First-principles data

compound	symmetry	case	theory	remark	result
Na4LiBr5	I4/mmm	-	DFT (PBE)	doubtful	hole mass (harmonic mean over directions) 1.363 m_e
ordered InSe0.5S0.5	P-6m2	-	r²SCAN+D3(BJ)	-	hole mass (harmonic mean over directions) 0.284 m_e
Sr2HfTiO6	Pmm2	biaxial ε∥ = -1.5%, (010) plane	DFT (r2SCAN)	doubtful	hole mass (harmonic mean over directions) 1.361 m_e
beta-ZrMo2O8	-	biaxial ε∥ = +3%, (010) plane	DFT (PBE)	doubtful	hole mass (harmonic mean over directions) 2.187 m_e; energy relative to the unstrained cell 12.07 meV/atom